Calculated properties

hydroxylated m-ZrO₂(1̄11) with 4.5 × 10¹⁴ bridging OH/cm², tricarbonyl(trimethylenemethane)ruthenium adsorbed on a full inhibitor layer of trimethoxy(propyl)silane (bound by Si(nPr)(OMe)3 + H* → SiC5H13O2* + CH4O; 2.3 per nm²), less one molecule per cell,, simulation cell cross-section 1.33 nm² by HSE06-D3(BJ)//r2SCAN+rVV10 (remark: not checked against measurements) → molecular adsorption energy, E(surface + molecule) − E(surface) − E(molecule) -1.17 eV
a-Al₂O₃ with an OH site density of 7.2 sites/nm², isopropoxodimethylaluminium adsorbed on a full inhibitor layer of acetic acid (bound by AcOH + OH* → C2H3O2* + H2O; 5.4 per nm²), simulation cell cross-section 1.11 nm² by rev-vdW-DF2//r2SCAN+rVV10 (remark: not checked against measurements; one patch of a glass that a learned potential made; the reference layer relaxed to a lower form; the slab has a lower form) → molecular adsorption energy, E(surface + molecule) − E(surface) − E(molecule) -1.28 eV
a-SiO₂ with an OH site density of 4.1 sites/nm², MoF6 adsorbed on a full inhibitor layer of bis(dimethylamino)dimethylsilane (bound by SiMe2(NMe2)2 + H* → SiC4H12N* + C2H7N; 2.1 per nm²), less one molecule per cell,, simulation cell cross-section 1.45 nm² by rev-vdW-DF2//r2SCAN+rVV10 (remark: not checked against measurements; its electronic state is in doubt; one patch of a glass that a learned potential made; the reference layer relaxed to a lower form; the slab has a lower form) → molecular adsorption energy, E(surface + molecule) − E(surface) − E(molecule) -0.42 eV
bare Mo(110) surface, Mo(C6H6)2 adsorbed on a full inhibitor layer of (dimethylamino)trimethylsilane (bound by SiMe3(NMe2) → SiC5H14N* + ½ H2; 2.0 per nm²), less one molecule per cell,, simulation cell cross-section 1.54 nm² by optB88-vdW//r2SCAN+rVV10 (remark: not checked against measurements; a structure isn't fully relaxed) → molecular adsorption energy, E(surface + molecule) − E(surface) − E(molecule) -2.75 eV